formula & case & functional & energy relative to the unstrained cell [meV/atom] & mean in-plane stress, positive in tension [GPa] \\
\hline
B8 barium oxide & -3% biaxial strain in the (10-10) plane, other dimensions held & r2SCAN meta-GGA & 23.33 & -6.133 \\